crystal, symmetry, case, theory, remark, result, experiment
(11-20) NiCuAl3 surface, R3m, 6.9 Å film, r2SCAN+rVV10, -, work function 4.39 eV, -
Ti3Fe, Pm-3n, -, EAM (force field), -, bulk modulus 124 GPa, -
(11-20) MgPb4S2Se3 surface, R3m, 6.2 Å film, DFT-LDA, "doubtful: the cells may differ in a second way, such as a distortion that only some of them made, so their differences needn't come from the stated change", ionization energy 4.90 eV, -
MgCu4Bi, F-43m, "Mn dopant on a Cu site (MnCu), 1 in 16", r2SCAN+rVV10, doubtful, substitution energy 0.14 eV, -
HfZrS2Se2, Cm, "sheet, 1 layer", GLLB-SC, -, calculated smallest direct gap 1.708 eV, -
In2Al3P2As3, Imm2, "neutral As-on-P antisite (AsP) (next to 4 Al), 30-atom cell, from the pure elements", HSE, doubtful: it includes the strain energy of another functional's geometry, formation energy 0.08 eV, -
CrAlF6, R-3, -, r2SCAN+rVV10, -, net magnetic moment 0.38 μB/atom, -
TaNb5Mo6, Immm, -, r²SCAN, -, volume 16.7 Å³/atom, -
AgCuZnGeTe4, I-4, -, r2SCAN+SOC, -, density of states within about 0.4 eV of the Fermi level 0.130 states/eV per atom, -
(100) Sr2Cu2CoO2S2 surface, I4/mmm, 5.7 Å film, HSE12, doubtful, electron affinity 2.85 eV, -
rock-salt MgSe, -, -, GW (G₀W₀@HSE06), -, calculated widest gap near the Fermi level 2.965 eV; calculated gap between filled and empty levels 2.965 eV, "MgSe (zincblende, F-43m): band gap = 4.0 eV"
H3SBr, R3m, -, rev-vdW-DF2, -, shear modulus (Hill average) 8.84 GPa; Young's modulus (Hill average) 22.49 GPa; elastic constant C11 40.94 GPa; elastic constant C12 13.31 GPa; elastic constant C13 12.54 GPa; elastic constant C33 13.70 GPa, -